Within r2SCAN molecular dynamics, one impact of a neutral 5 eV O atom on clean β-Si<sub>3</sub>N<sub>4</sub> (0001) surface after reconstruction (incidence along the surface normal, lateral distance 1.78 Å to the N atom 0.8 Å below the top and 0.46 Å to the Si atom 1.9 Å below the top, slab temperature 0 K) (remark: the total energy wasn't well conserved; one trajectory, not a mean) is found to have a maximum E<sub>recoil</sub> over all Si atoms of the slab of 2.39 eV and a maximum E<sub>recoil</sub> over all N atoms of the slab of 0.62 eV.